First-principles data

rev-vdW-DF2 run on Hf3VSe7Te (space group P3m1) finished: heat of formation = -1.12 eV atom⁻¹